Hf substituting for Ti in TiReFeCo in P4mm (25% Hf) was studied in LDA, where its density of states N(E) averaged over approximately EF ± 0.4 eV equals 1.382 states/eV per atom, its spin polarization around the Fermi energy equals -3.83 % and its maximum spin magnetic moment on a single atom equals 0.298 μ_B.
A neutral As antisite on the Al site in CuPt-ordered Al0.5Ga0.5As (28-atom simulation cell, with respect to the elemental phases) was studied in r²SCAN (remark: doubtful: it includes the strain energy of another functional's geometry), where its E_f equals 2.66 eV.
Within LDA, a sheet of Ga2TeSe in R3m (2 layers) (remark: doubtful) is found to have an electron affinity χ of 4.22 eV.
Within r2SCAN+D3(BJ), the neutral Te vacancy in ordered WSSe0.5Te0.5 in P3m1, #156 (24-atom simulation cell) is found to have a mean radial displacement of the defect's first coordination shell (positive outward) of -0.103 Å and a largest displacement of a host atom of 0.129 Å.
Within GGA-PBEsol, ZnIn2S4 in I41/amd is found to have an a of 7.488 Å and a unit cell dimension c of 10.58 Å.
A (100) slab of ordered W0.5Mo0.5 in Cmmm, #65 (4.7 Å thick) was studied in GGA-PBEsol, where its E_surf equals 4.14 J/m^2.
Within GGA-PBE, Ga10AlInP10As2 in P1 (remark: doubtful: it includes the strain energy of another functional's geometry) is found to have a ΔHf of -0.24 eV/atom.
As measured, undoped BP (F-43m) has a band gap of 2.1 eV. Within HSE03, the neutral P vacancy in BP in I-4m2, #119 (32-atom simulation cell, +1.6% equibiaxial strain parallel to (001)) is found to have a theoretical largest energy gap near the Fermi level of 0.722 eV, a theoretical electronic gap between occupied and empty levels of 0.000 eV, a total magnetization of the cell of 1 μ_B and a maximum spin magnetic moment on a single atom of 0.095 μ_B.